compound, symmetry, case, functional, remark, result
CaYSe2, "R-3m, rhombohedral", -, BEEF-vdW, -, ΔE_f -1.9 eV atom⁻¹
InGa2AsSb2, "P3m1, trigonal", "(10-10) biaxial strain, ε = -1.5%", GGA-PBEsol, without LO-TO splitting, highest phonon wavenumber at q = 0 (without LO–TO splitting) 223 cm⁻¹
KAuSe2, "P4/mbm, tetragonal", "(100) biaxial strain, ε = -3%", GGA-PBEsol, -, minimum optical phonon frequency ω_min at the Γ point (imaginary modes negative) 22.50 cm⁻¹
Y4Hf3ZrP4, "C2/m, monoclinic", -, PET-OMat-S (machine-learned potential), -, ΔE_f -1.0 eV atom⁻¹
Pb4SnS4Se, "R3m, rhombohedral", -, DFT-LDA, -, volume 25 Å^3/atom
YRhZn, "Cmcm, orthorhombic", -, DFT-LDA, -, density of electronic states g(E) within roughly 0.2 eV on either side of the Fermi level 0.509 states/eV per atom
RuNO2F6, "Cmmm, orthorhombic", -, optPBE-vdW, doubtful, CBM effective mass 5.75 mₑ
TaMo6, "R-3m, rhombohedral", "+2% equibiaxial strain in (0001), other strain components zero", EAM (force field), without LO-TO splitting, highest phonon wavenumber at q = 0 (without LO–TO splitting) 237 cm⁻¹
SrVO2, "R-3m, rhombohedral", -, CHGNet 0.3.0 (machine-learned potential), not the ground state, bulk elastic modulus 98 GPa
Cu3Zn5, Cmmm, -, GGA-PBEsol, -, electrical resistivity at 300 K 4 μΩ cm
SrRh2Zn, "R-3m, rhombohedral", -, r2SCAN meta-GGA, -, minimum optical phonon frequency ω_min at the Γ point (imaginary modes negative) 48.72 cm⁻¹; basal-plane ρ_e-ph at 300 K 31.01 μΩ cm; c-axis resistivity due to electron-phonon scattering at 300 K 134.6 μΩ cm; e-ph coupling constant 0.318; mean free path l_e of conduction electrons at 300 K 10.90 nm
tetragonal zircon bismuth vanadate, -, -, SCAN, -, computed electronic band gap 2.8 eV